Simulation summary

formula; case; method; C–Ge–N angle [°]; min ∠Cl-Ge-Cl [°]; largest chlorine–germanium–chlorine bond angle [°]; smallest Cl–Ge–N bond angle [°]; largest ∠Cl–Ge–N [°]
gaseous GeCl3(dmp); name: trichloro(3-dimethylaminopropyl)germane; ωB97X-D3(BJ); 74; 101; 111; 80; 176